Computed values

| Crystal | Case | Method | Remark | Molecular adsorption energy (negative if bound) [eV] |
|---|---|---|---|---|
| a-SiO2 with a surface OH coverage of 4.1 per nm² | MoO2Br2 adsorbed on a full inhibitor layer of acetic acid (bound by AcOH + OH* → C2H3O2* + H2O; 3.4 per nm²), simulation cell cross-section 1.45 nm² | rev-vdW-DF2//r2SCAN+rVV10 | not checked against measurements; one patch of a glass that a learned potential made; the slab has a lower form | -0.66 |